{"compound": "aminated m-HfO2(001) with 3.8 bridging NH2/nm² and 3.8 bridging OH/nm²", "system": "P atom (bonded to 3 H, and to Hf of the surface) of intact adsorbed PH3, 0.95 nm⁻² coverage", "method": "HSE06 ΔSCF on r2SCAN+rVV10 geometries", "remark": "not checked against measurements; the surface is metastable, as it has a lower form", "P 2p3/2 chemical shift referenced to the phosphorus atom bonded to 3 H in the free PH3 molecule [eV]": -0.87}